First-principles data

Co2 Ni3 Pt1 [R-3m, No. 166]
functional: DFT-PBEsol
volume: 11 Å3/atom

Ga1 Nb1 O4 [C2/m, No. 12], Se_O (site 1 of 4), 1 in 24
functional: DFT-HSE06
energy of substitution: 5.1 eV

K1 Pt1 Rb1 Te2 [Imm2, No. 44], neutral V_Rb, 40-atom cell
functional: DFT-HSE06
calculated largest eigenvalue gap in the neighborhood of the Fermi level: 1.413 eV
maximum atom-resolved spin moment: 0.052 Bohr magnetons

CaC6 [R-3m], (10-10) surface, 3.7 Å film
functional: v2-sregTM
density of states within about 0.2 eV of the Fermi energy: 0.119 states/eV per atom

Al3 Ti4 [Cmmm, No. 65], neutral V_Ti (15-fold site), 28-atom cell
functional: DFT (LDA)
density of states within about 0.4 eV of the Fermi energy: 0.832 states/eV per atom

Be1 Hg1 S2 [R3m, No. 160], (11-20) slab, 7.5 Å film
functional: DFT-PBEsol
electron affinity: 4.3 eV

Mg1 O10 V4 [Amm2, No. 38], Cr_V (8-fold site), 12.5% Cr
functional: DFT-r2SCAN
lattice constant a: 11.16 Å
cell length b: 3.596 Å
c: 10.04 Å
mean separation between the doped site and its nearest neighbour (NN): 1.543 Å
lattice volume change on a per-atom basis: -0.201 %

Cd1 Hg1 Mg2 Te4 [P3m1, No. 156]
functional: DFT-PBEsol
minimum optical phonon frequency ω_min at the Γ point (imaginary modes negative): 20.89 cm⁻¹

Na2BiInSe4 [P2/m], neutral Na vacancy (site 2 of 2), 32-atom cell
functional: DFT-r2SCAN
remark: doubtful: the moment doesn't fit the electron count, so bands are partly filled on this k-mesh
net spin magnetisation per cell: 0.560 Bohr magnetons
maximum atom-resolved spin moment: 0.045 Bohr magnetons

MgCd2HgSe4 [I-42m]
functional: DFT (LDA)
CBM effective mass: 0.07 m₀

Ge2 Hg3 Ni8 Zn3 [Amm2, No. 38]
functional: DFT-r2SCAN
average bond length from Hg to its 12 closest atoms: 2.751 Å

B6 Cl1 K3 O10 [R3m, No. 160], neutral V_O (site 1 of 3), 60-atom cell
functional: DFT-HSE06
calculated largest eigenvalue gap in the neighborhood of the Fermi level: 4.914 eV
calculated highest occupied to lowest unoccupied eigenvalue gap: 4.914 eV